a mean-field microkinetic model on RPBE//rev-vdW-DF2 (worse than guessing on published processes) run on thermal ALD of TiN on N/Ti-terminated TiN(100) from Ti(N(CH3)2)2Cl2, then N2H4, doses: 10 Pa for 2 s then 100 Pa for 10 s, with 5 s purges (remark: this model missed its lab check; the model lacks some of a nitride's states, so a lack of growth may be false; growth from the precursor alone may be false; the model has no sink for the precursor's carbon, so any that stays limits growth; no growth of TiN; that may be false, as this functional puts deposition too far uphill) finished: net areal density of N atoms added per cycle at 400 °C = 0.00 atoms/nm², net areal density of Ti atoms added per cycle at 400 °C = 0.00 atoms/nm²
a mean-field microkinetic model on RPBE//rev-vdW-DF2 (worse than guessing on published processes) run on thermal ALD TaN grown on N-terminated (10-11) ε-TaN with TaBr5 and (CH3)3CNH2 dosed in that order, doses: 10 Pa for 2 s then 100 Pa for 10 s, with 5 s purges (remark: this model missed its lab check; the model lacks some of a nitride's states, so a lack of growth may be false; no growth of TaN; that may be false, as this functional puts deposition too far uphill) finished: net areal density of N atoms added per cycle at 100 °C = -0.0085 atoms/nm², net areal density of Ta atoms added per cycle at 100 °C = -0.0085 atoms/nm², net areal density of N atoms added per cycle at 200 °C = 0.00 atoms/nm², net areal density of Ta atoms added per cycle at 200 °C = 0.00 atoms/nm², net areal density of N atoms added per cycle at 300 °C = 0.00 atoms/nm², net areal density of Ta atoms added per cycle at 300 °C = 0.00 atoms/nm²